Simulation summary

Calculations on InAlN2 (R-3m) (at 10 GPa) with r²SCAN yield a change in volume of -3.996 %.
Calculations on Ba2CaS3 (Immm) (constrained to the Ba2SrS3 lattice) with GGA-PBEsol yield a lowest optical phonon at the zone centre (negative if imaginary) of 39.93 cm⁻¹, a mean electronic relative permittivity of 4.998 and a long-wavelength refractive index (mean over directions) of 2.236.
Calculations on NaLiSe (P4/nmm) with PET-OMat-S (machine-learned potential) yield a bulk modulus of 29 GPa.
Calculations on Sr2MoO5 (C2) (under 6 GPa pressure) with DD-PBE0 yield a theoretical band gap of 5.72 eV.
Calculations on Cd7Sn (Fm-3m) with MACE-MPA-0 (machine-learned potential) yield an energy of formation of 0.03 eV/atom.
Calculations on Sr3As2P (P-62m) with r²SCAN yield a mean electron mass of 0.22 m_e.
Calculations on GeNi3Si2 (P4mm) with r²SCAN yield a volume of 12.6 Å³/atom.
Calculations on In2Bi2Se5 (P-3m1) with BEEF-vdW yield a lowest optical phonon at the zone centre (negative if imaginary) of -55.86 cm⁻¹.
With EAM (force field), we obtain for Au3Pd2 (I4/mmm) a shear modulus (Hill average) of 36.00 GPa, a Young's modulus (Hill average) of 101.1 GPa, an elastic constant C11 of 235.4 GPa, an elastic constant C12 of 130.7 GPa, an elastic constant C13 of 163.7 GPa and an elastic constant C33 of 200.6 GPa.
Calculations on SnB2TiS6 (R-3) (biaxially strained by +1% in the (0001) plane) with LDA yield a lowest optical phonon at the zone centre (negative if imaginary) of 50.81 cm⁻¹.
Calculations on ordered MgMnSn0.5Si0.25Ge0.25 (Imm2) with SCAN (remark: doubtful: it includes the strain energy of another functional's geometry) yield an energy of mixing from Mg4Mn4Si3Ge and Mg4Mn4Sn3Ge in the I4mm structure of 18.60 meV/atom.
Calculations on Tl3Ga3SeS2Te3 (P1) (under 3 GPa pressure) with rVV10 yield a longest distance from S to its first shell of neighbours of 2.287 Å and a change in volume of -14.44 %.
With vdW-DF, we obtain for Hf2SnPtSe8 (P2/m) an energy of formation of -0.82 eV/atom.
With GGA-PBEsol, we obtain for Y4Zr (I4/m) a resistivity times mean free path, ρλ (along c) of 16.28 10⁻¹⁶ Ω m².
Calculations on Ni2SnIn (P4/mmm) with SCAN yield a volume of 15.1 Å³/atom.
With GGA-PBEsol, we obtain for NbVN2 (Pmm2) (1 + 1 superlattice) a density of 7.473 g/cm³, a mean distance to the nearest neighbour of 2.113 Å, a lattice constant a of 2.750 Å, a lattice constant b of 2.838 Å, a lattice constant c of 4.894 Å and a mean distance from Nb to its 6 nearest neighbours of 2.168 Å.
With PET-OMAD-S (machine-learned potential), we obtain for TaTi3CN (Imm2) a lowest optical phonon at the zone centre (negative if imaginary) of 181.2 cm⁻¹.
Calculations on Ge3Ga3Sb3SeS2 (P31m) (+2% strain along the [11-20] axis, no transverse cell relaxation) with rVV10 yield a lowest optical phonon at the zone centre (negative if imaginary) of 50.24 cm⁻¹.
Calculations on Ra2SrWO6 (C2/m) with TASK (remark: doubtful) yield a hole mass (harmonic mean over directions) of 7.362 m_e.
Calculations on 3R-MoSSe (R3m) (biaxially strained by +0.75% in the (0001) plane) with HSE06+D3(BJ) yield a theoretical smallest direct gap of 1.944 eV.
With LDA, we obtain for ordered Nb0.25Ta0.75 (Immm) (under 8 GPa pressure) a volume of 16.6 Å³/atom.
With PET-MAD-S 1.6 (machine-learned potential), we obtain for NaLiGeF6 (P312) (remark: without LO-TO splitting) a top optical phonon of 602 cm-1.
Calculations on ordered MgS0.25Se0.75 (R3m) with HSEsol yield a theoretical band gap of 3.52 eV.
With LAK, we obtain for ordered Hf0.5Ti0.5TaGe (I4mm) a theoretical band gap of 0.00 eV.
Calculations on Zr2FeHg (P4/mmm) with GGA-PBEsol (remark: without LO-TO splitting) yield a top optical phonon of 213 cm-1.
Calculations on La2Ga2O2Se3S (Pmc21) with r²SCAN yield a theoretical band gap of 2.08 eV.
Calculations on MnAg8 (I4/mmm) with optB88-vdW (remark: not the ground state; doubtful: it includes the strain energy of another functional's geometry) yield an energy of formation of 0.09 eV/atom.
Calculations on Cu2PdSn (P4/mmm) with GGA-PBEsol yield a volume of 14.5 Å³/atom.
Calculations on NbSiC (P4/nmm) with r²SCAN yield an energy of formation of -0.11 eV/atom.
With r²SCAN, we obtain for Na2MnSnTe4 (P-4) (remark: doubtful: it relaxed to a cell whose proportions differ from the given one's by over 8%) a mean electron mass of 1.29 m_e.
With PET-OMAD-S (machine-learned potential), we obtain for MgY3C (Pm-3m) a volume of 23.8 Å³/atom.
Calculations on ordered Sn0.5Ge0.5O2 (Pmmm) (uniaxial [100] strain of +3%) with GGA-PBEsol yield a lowest optical phonon at the zone centre (negative if imaginary) of 91.57 cm⁻¹.